{"formula": "Hf2ZrNbN4(11-20) surface", "sg": "P-6m2", "case": "t_film = 4.6 Å", "xc": "r²SCAN", "average DOS within approximately ±0.2 eV of the Fermi level [states/eV per atom]": 0.651}
{"formula": "MgRh3In2", "sg": "P-3m1", "xc": "r²SCAN+D3(BJ)-ATM", "formation energy per atom [eV/atom]": -0.6}